Computed values

We ran RPBE at r2SCAN's lattice on interstitial F paired with substitutional Ti on the Si site in 4H-SiC (4H, Q = +1, close to C_3v symmetry) and found that its F–C bond length at the defect is 1.453 Å.